r²SCAN run on Ti6SnBi2 (space group P-62m) (remark: doubtful: the average over energy may be far from the value at the Fermi level itself, and can even change the other way) finished: density of states within about 0.2 eV of the Fermi level = 0.705 states/eV per atom